{"formula": "CH3F adsorbed on the Mo (321) facet", "xc": "detailed balance with unit sticking on rev-vdW-DF2", "remark": "this method missed its lab check on binding energies", "common logarithm of the desorption rate coefficient k_des in s⁻¹ at 200 °C": 10.1, "common logarithm of the desorption rate coefficient k_des in s⁻¹ at 300 °C": 10.8, "common logarithm of the desorption rate coefficient k_des in s⁻¹ at 400 °C": 11.2}